F-43m ZnS(110) on Pnma LaGaO3(100), fit 2 by r2SCAN+rVV10 => interface separation energy 1.30 J m-2, minimum distance across the interface d_min 2.00 Å, potential step due to the interface dipole 1.24 eV
AgBr(110)/Ag2SO4(011) interface by r2SCAN+rVV10 => interface separation energy 0.908 J m-2, minimum distance across the interface d_min 2.36 Å, potential step due to the interface dipole 0.142 eV
Ni(001) coating on orthorhombic perovskite-type LaScO3(100) by r2SCAN+rVV10 (remark: this method failed a lab check: a work of adhesion's change between two substrates) => work of interfacial separation per unit area 1.78 J m-2, work of adhesion (limited to the metal's work of cohesion) 1.78 J m-2, wetting angle θ 113 deg
Ti2InN(0001)/AgInSe2(103) interface by r2SCAN+rVV10 (remark: this method failed a lab check: work of separation) => interface separation energy 3.04 J m-2
P-62m TaN(10-11) on Fm-3m Ir2P(110) by r2SCAN+rVV10 => interface separation energy 3.42 J m-2, minimum distance across the interface d_min 1.98 Å, work function of TaN minus that of Ir2P -1.11 eV
Ti5Si3(0001)/Ir(111) interface by r2SCAN+rVV10 => interface separation energy 5.69 J m-2, minimum distance across the interface d_min 2.41 Å, work function of Ti5Si3 minus that of Ir -2.52 eV
LaCuO2(11-20)/hexagonal MoTe2(0001) interface, coincidence cell 2 by r2SCAN+rVV10 => interface separation energy 0.408 J m-2, minimum distance across the interface d_min 3.27 Å, potential step due to the interface dipole -0.502 eV
Cu(111)/MgTa2O6(100) interface by r2SCAN+rVV10 (remark: this method failed a lab check: work of separation) => interface separation energy 0.726 J m-2